Calculated properties

With optB88-vdW//rev-vdW-DF2, we obtain for the reaction HF* → F* + H* on Al/Cu-terminated η2-CuAl(001) (axes b < c < a) (remark: not checked against measurements) a ΔE of reaction with adsorbates at infinite separation of -1.90 eV. With r2SCAN on r2SCAN+rVV10 geometries, we obtain for the reaction Si-O + H2 → Si-H + H-O of one molecule with one Si-O bond in amorphous Zn2SiO4 (at one 1.61 Å bond picked as typical, with the attacked Si bonded to 4 O, and the leaving O to 1 Si and 2 Zn at angles of 118° and 148° to the bond) (remark: the same calculation in r2SCAN+rVV10 missed its lab check on reaction energies; a learned potential made the glass; the search is unsure in glasses with a metal; reducing the cations instead may be far more favourable; the attacked bond doesn't fully break) a ΔE_r with respect to the isolated gas molecule and the empty glass host (exothermic if < 0) of 1.31 eV. Calculations on the reaction Hf(N(CH3)2)3(NH)* → Hf(N(CH3)2)2(NH)* + N(CH3)2* on Hf/N-terminated HfN(100) with optB88-vdW//rev-vdW-DF2 (remark: this method puts whole depositions too far uphill) yield a ΔE of reaction with adsorbates at infinite separation of 0.47 eV. With HSE06-D3(BJ)//r2SCAN+rVV10 with a CCSD(T) cluster correction, we obtain for the etch step H(g) → H (on its neighbour Si), with the surface's Ge-Si parted (the first reaction of H• near the Ge-Si dimer bond of (*Si)2(*SiH)GeH) on Si0.5Ge0.5(100)-(2×1) with one H per dimer atom (near the site: one Si atom starts bonded to H at 1.49, Ge at 2.38, Ge at 2.39, Ge at 2.44 Å, 1.22 nm² cell) (remark: not checked against measurements; one random arrangement of the alloy) a reaction energy relative to the separated reactants of -1.12 eV. With r2SCAN on r2SCAN+rVV10 geometries, we obtain for the reaction Ti-O + NH3 → Ti-NH2 + H-O of one molecule with one Ti-O bond in amorphous SrTiO3 network (at one 1.77 Å bond of the attacked TiO5 unit, selected for low transition-state energy, the leaving O bound to 1 Ti and 3 Sr at 91°, 100° and 147° from the bond) (remark: the same calculation in r2SCAN+rVV10 missed its lab check on reaction energies; a learned potential made the glass; other bonds change too; the search is unsure in glasses with a metal; the attacked bond doesn't fully break) a ΔE_r with respect to the isolated gas molecule and the empty glass host (exothermic if < 0) of 0.33 eV. With RPBE//r2SCAN+rVV10, we obtain for the etch step *Ti + *NH2 + HF(g) → *Ti-F + NH3(g) (HF turning NH2 into NH3; once the site has reacted with 2 HF) on TiN(100) at zero adsorbate coverage (surface area of 1.16 nm² per cell) (remark: not checked against measurements; other bonds change too) a minimum ΔE_rxn over the sites sampled (separated reactants → separated products) of -0.72 eV. Calculations on the reaction H2* → 2 H* on Si-terminated tetragonal WSi2(112) precovered with 9.6 Cl per nm² (1.24 nm² cell) with optB88-vdW//rev-vdW-DF2 (remark: not checked against measurements; a stray imaginary mode, so a lower structure may lie near; the surface itself rearranges; the layer rearranges into a lower form than its reference; the search may have missed a lower arrangement of the layer; may include a further rebuilding of the surface) yield a ΔE of reaction with adsorbates at infinite separation of -0.11 eV. With r2SCAN+rVV10//rev-vdW-DF2, we obtain for the reaction Co(CH3CH(CH3)NCHCNCH(CH3)CH3)(iPr-dad)* → Co(iPr-dad)* + CH3CH(CH3)NCHCNCH(CH3)CH3* on Co/Si-terminated CoSi2(110) (iPr-dad: 1,4-diisopropyl-1,4-diazabutadiene) (remark: this method puts whole depositions too far uphill) a ΔE of reaction with adsorbates at infinite separation of -2.40 eV. With rev-vdW-DF2, we obtain for the reaction HCOOH* → HCO* + OH* on Rh(211) precovered with 1.7 (EtCp) per nm² (in-plane cell area 1.78 nm²) (remark: not checked against measurements) a ΔE of reaction with adsorbates at infinite separation of -0.55 eV. Calculations on H elimination from adsorbed Si2H6 to adsorbed SiH3SiH2 on Si-terminated IrSi(011) (lattice axes b < a < c) carrying 5.1 F/nm² (in-plane cell area 1.57 nm²) with RPBE//rev-vdW-DF2 (remark: not checked against measurements; an adsorbed state may be short-lived; it may split as it lands; a bond is so stretched that an adsorbate may be little more than its pieces) yield a ΔE of reaction with adsorbates at infinite separation of -1.53 eV. With RPBE//rev-vdW-DF2, we obtain for the reaction H2* + Cl* → HCl* + H* on Al-terminated D023-ZrAl3(110) (remark: not checked against measurements) a ΔE of reaction with adsorbates at infinite separation of 1.29 eV. With r2SCAN+rVV10//rev-vdW-DF2, we obtain for CH3CH2OH* → CH3CH2O* + H* on Ir(111) at a MeCp precoverage of 1.9 nm⁻² (in-plane cell area 1.61 nm²) (remark: not checked against measurements) a ΔE of reaction with adsorbates at infinite separation of 0.09 eV. Calculations on the decomposition of adsorbed SiBr3Cl to adsorbed SiBr3 and adsorbed Cl on silicon-terminated HfSi(210) (indexed with b < c < a) with RPBE//rev-vdW-DF2 (remark: not checked against measurements) yield a ΔE of reaction with adsorbates at infinite separation of -2.07 eV. With ωB97M-V//r2SCAN+rVV10, we obtain for the ligand transfer O* + SOCl2 → O-SOCl* + Cl*, which hands Cl to a top Hf atom (originally bonded to 5 O) on adsorbate-free amorphous HfO2 (surface area of 1.19 nm² per cell) (remark: not checked against measurements; one patch of a glass that a learned potential made; other bonds change too) a reaction energy relative to the separated reactants of -3.86 eV. With r2SCAN on r2SCAN+rVV10 geometries, we obtain for the reaction Si-O + H2S → Si-SH + H-O of one molecule with one Si-O bond in amorphous La2Si2O7 network (at one typical bond) (remark: the same calculation in r2SCAN+rVV10 missed its lab check on reaction energies; a learned potential made the glass; the search is unsure in glasses with a metal; many such bonds gave no path) a ΔE_r with respect to the isolated gas molecule and the empty glass host (exothermic if < 0) of 2.11 eV. With RPBE//rev-vdW-DF2, we obtain for *CH3CH2OH → *CH3CH2O + *H on Ru(0001) predosed with fluorine to 11.8 atoms nm⁻² (in-plane cell area 1.02 nm²) (remark: not checked against measurements) a ΔE of reaction with adsorbates at infinite separation of 1.37 eV. With rev-vdW-DF2 on r2SCAN+rVV10 geometries, we obtain for the reaction Si-C + HBr → Si-Br + H-C of one molecule with one Si-C bond in hydrogen-free silicon oxycarbide glass with 9 atomic percent carbon (simulated as Si42C10O64) (min. found across such bonds) (remark: the same calculation in r2SCAN+rVV10 missed its lab check on reaction energies; the glass is a bond-switching model) a ΔE_r with respect to the isolated gas molecule and the empty glass host (exothermic if < 0) of -2.11 eV. With rev-vdW-DF2, we obtain for the reaction AlH2(acac)* → AlH(acac)* + H* on Al/Ru-terminated RuAl(110) (acac: acetylacetonate) (remark: this method puts whole depositions too far uphill) a ΔE of reaction with adsorbates at infinite separation of 0.08 eV. Calculations on the reaction SiH3CH3* → CH3* + SiH3* on Si-terminated NiSi2(111) precovered with 1.7 PF3 per nm² (1.15 nm² cell) with optB88-vdW//rev-vdW-DF2 (remark: not checked against measurements; an adsorbed state may be short-lived) yield a ΔE of reaction with adsorbates at infinite separation of -0.93 eV. Calculations on the reaction Rh(C2H4)2* → Rh(C2H4)* + C2H4* on Al/Rh-terminated RhAl(110) precovered with 11.9 Al per nm² (1.01 nm² cell) with rev-vdW-DF2 (remark: this method puts whole depositions too far uphill) yield a ΔE of reaction with adsorbates at infinite separation of -0.93 eV. Calculations on the reaction Si-H + CH3OH → Si-OCH3 + H2 of one molecule with one Si-H bond in hydrogenated amorphous Si network (H12Si108) in which 10% of the atoms are H (d(Si–H) = 1.5 Å, site selected for a low-lying TS, Si attacked (Si–H 1.50 Å, Si–Si 2.32, 2.36, 2.37 Å), H leaving (bonded to 1 Si)) with PBE0-D3(BJ) on r2SCAN+rVV10 geometries (remark: the same calculation in r2SCAN+rVV10 missed its lab check on reaction energies; a learned potential made the glass; some cells of the glass have a lower form) yield a ΔE_r (free gas + empty glass → reacted glass + free gaseous byproduct, < 0 if favorable) of -0.63 eV. With rev-vdW-DF2//r2SCAN+rVV10, we obtain for the ligand transfer F* + Al(CH3)3 → CH3* + AlF(CH3)2, which hands CH3 to the added Zn atom (originally bonded to 5 F) on ZnF2(110) with an extra ZnF2 formula unit (surface area of 1.65 nm² per cell) (remark: not checked against measurements; a surface atom is also pulled from its site) an E_rxn, isolated reactants to isolated products of -1.15 eV, a reaction energy to the adsorbed products, referenced to the separated reactants, excluding desorption of -2.88 eV and a product desorption energy of 1.73 eV. Calculations on the reaction (EtCp)* → cyclo[C(CHCH3)CHCHCHCH]* + H* on Al-terminated NiAl(100) with rev-vdW-DF2 (remark: not checked against measurements) yield a ΔE of reaction with adsorbates at infinite separation of -0.29 eV. With rev-vdW-DF2, we obtain for the elementary step HCO* → CH* + O* on δ-phase Ni2Si(100) in the b < a < c axis setting (Ni termination) with Si pre-adsorbed at 15.3 per nm² (in-plane cell area 1.05 nm²) (remark: not checked against measurements) a ΔE of reaction with adsorbates at infinite separation of -1.85 eV. With RPBE//rev-vdW-DF2, we obtain for the splitting of surface-bound SiH3Cl into surface-bound SiH2Cl and one hydrogen adatom on the Si termination of C54-TiSi2(111) precovered with C6H6 at an areal density of 1.7 nm⁻² (in-plane cell area 1.82 nm²) (remark: not checked against measurements; a pose with a barely broken bond is lower; an adsorbed state may be short-lived) a ΔE of reaction with adsorbates at infinite separation of -0.53 eV. With RPBE//rev-vdW-DF2, we obtain for dissociation of adsorbed cyclo[CH2CH2CHCHCH2CHCHCH] into cyclo[CCHCH2CH2CHCHCH2CH]* and H* on Pt(111) (remark: not checked against measurements) a ΔE of reaction with adsorbates at infinite separation of 0.16 eV. Calculations on the etch step (*Ge)3GeBr + Br(g) → (*Ge)2GeBr2 + *Ge• (Br• breaking the Ge-Ge back bond) on Ge(111) with one H on each top Ge atom (surface area of 1.25 nm² per cell) with rev-vdW-DF2//r2SCAN+rVV10 (remark: not checked against measurements; its electronic state is in doubt; without the halogen atom's spin-orbit coupling) yield a reaction energy relative to the separated reactants of -0.77 eV. Calculations on the reaction O-Al(iBu)2* + H2O → O-Al(iBu)(OH)* + isobutane (co-reactant's ligand exchange; following O-H* + Al(iBu)3 → O-Al(iBu)2* + isobutane; the grafted Al is bonded to one O and one OH of the surface) on hydroxylated α-cristobalite SiO2(101) (single silanols, 4.9 OH/nm²) (in-plane supercell area of 1.63 nm²) with HSE06-D3(BJ)//r2SCAN+rVV10 (remark: not checked against measurements) yield an E(separated products) − E(separated reactants) of -1.01 eV, a net energy change from isolated reactants to isolated products at the most favorable site examined of -1.75 eV, a ΔE_rxn from separated reactants to products still adsorbed on the surface of -1.38 eV and a desorption energy of the gas-phase product of 0.37 eV. Calculations on the etch step (*Si)(*SiH)2Si• + Br2(g) → (*Si)(*SiH)2SiBr + Br(g) (the dangling bond taking Br from Br2) on H-terminated Si(110) (one H per surface Si atom) (simulation cell of 1.25 nm²) with rev-vdW-DF2//r2SCAN+rVV10 (remark: not checked against measurements; without the halogen atom's spin-orbit coupling) yield an E(separated products) − E(separated reactants) of -1.26 eV and an E(adsorbed products) − E(separated reactants) of -1.88 eV. Calculations on SiF2I2* → SiFI2* + F* on the Mo/Si-terminated (110) surface of tetragonal MoSi2 with optB88-vdW//rev-vdW-DF2 (remark: not checked against measurements) yield a ΔE of reaction with adsorbates at infinite separation of -0.31 eV. With rev-vdW-DF2 on r2SCAN+rVV10 geometries, we obtain for the reaction P-O + HBr → P-Br + H-O of one molecule with one P-O bond in phosphosilicate glass with one P to eight Si (modelled as Si32P4O74) (mean over 3 typical bonds) (remark: the same calculation in r2SCAN+rVV10 missed its lab check on reaction energies; the glass is a bond-switching model) a ΔE_r with respect to the isolated gas molecule and the empty glass host (exothermic if < 0) of 0.90 eV. With r2SCAN on r2SCAN+rVV10 geometries, we obtain for the reaction Al-O + HBr → Al-Br + H-O of one molecule with one Al-O bond in amorphous Al3O3N network (for one typical Al–O bond of length 1.76 Å, Al bound to 2 O and 2 N, departing O bound to 3 Al, Al–O–Al angles of 93° and 137° to this bond) (remark: the same calculation in r2SCAN+rVV10 missed its lab check on reaction energies; a learned potential made the glass; other bonds change too; the search is unsure in glasses with a metal; the attacked bond doesn't fully break) a ΔE_r with respect to the isolated gas molecule and the empty glass host (exothermic if < 0) of 3.40 eV.